Calculated properties

With RPBE//rev-vdW-DF2, we obtain for chain-C6 adsorbed on Si-terminated NbSi2(10-12) (chain-C6: a chain of bare carbon atoms) (remark: the same calculation in rev-vdW-DF2 missed its lab check) a formation energy relative to CH4(g) and H2(g) of 10.80 eV.
Calculations on CH3C(C)CH2 adsorbed on Ru(10-15) with optB88-vdW//rev-vdW-DF2 (remark: the same calculation in rev-vdW-DF2 missed its lab check) yield a formation energy relative to CH4(g) and H2(g) of 2.27 eV.